DFT-LDA predicts that the neutral point defect V_Ag (site 2 of 2) in intermetallic Mg5LaAg4 (P4/mmm) (40-atom supercell) has a density of electronic states g(E) within roughly 0.4 eV on either side of the Fermi level of 0.447 states/eV per atom.
DFT-LDA gives HfZr4MoN6 (hafnium zirconium molybdenum nitride) (P3m1) a density of electronic states g(E) within roughly 0.4 eV on either side of the Fermi level of 0.414 states/eV per atom.
vdW-DF-cx predicts that the point defect Bi_Sb in Zr5Sb3Se (P6_3/mcm) (1 of 12 replaced) has a density of electronic states g(E) within roughly 0.4 eV on either side of the Fermi level of 0.607 states/eV per atom.
MGGAC gives intermetallic Rh2Ga5 (P-1) a density of electronic states g(E) within roughly 0.4 eV on either side of the Fermi level of 0.213 states/eV per atom.
rev-vdW-DF2 predicts that the neutral point defect V_Nb (site 1 of 2) in Nb4AlC2As (P-6m2) (32-atom supercell) has a density of electronic states g(E) within roughly 0.4 eV on either side of the Fermi level of 0.386 states/eV per atom.
r2SCAN+rVV10 gives a neutral Ni-on-Cu antisite in Ni3CuAl4 (Pmmm) (32-atom cell) a density of electronic states g(E) within roughly 0.4 eV on either side of the Fermi level of 0.348 states/eV per atom.
HSE06 hybrid DFT predicts that the point defect In_W in NbWTe4 (niobium tungsten telluride) (P-3m1) (1 of 6 replaced) has a density of electronic states g(E) within roughly 0.4 eV on either side of the Fermi level of 0.527 states/eV per atom.
r2SCAN meta-GGA gives intermetallic Ca2Zn3Ga4Sn (C222) a density of electronic states g(E) within roughly 0.4 eV on either side of the Fermi level of 0.224 states/eV per atom.
HSE12s predicts that Sr2MgIr3Sb4 (strontium magnesium iridium antimonide) (C222) has a density of electronic states g(E) within roughly 0.4 eV on either side of the Fermi level of 0.384 states/eV per atom.
GGA-PBEsol gives a neutral Ba vacancy (site 1 of 2) in Ba3Fe2BiO9 (P-3m1) (30-atom cell) a density of electronic states g(E) within roughly 0.4 eV on either side of the Fermi level of 0.232 states/eV per atom, a spin polarization ratio near the Fermi energy of -29.11 %, a total magnetic moment per cell of 12.17 μB and a largest atomic spin magnetic moment of 2.307 μB.
GGA-PBEsol gives the neutral point defect v_Nb in intermetallic NbVFe2 (P4/mmm) (32-atom supercell) (remark: doubtful: it relaxed to a cell whose proportions differ from the given one's by over 8%) a density of electronic states g(E) within roughly 0.4 eV on either side of the Fermi level of 1.007 states/eV per atom, a spin polarization ratio near the Fermi energy of 6.44 %, a total magnetic moment per cell of 1.633 μB and a largest atomic spin magnetic moment of 0.291 μB.
GGA-PBEsol gives intermetallic Rh3CuAl4 (Pmmm) a density of electronic states g(E) within roughly 0.4 eV on either side of the Fermi level of 0.361 states/eV per atom.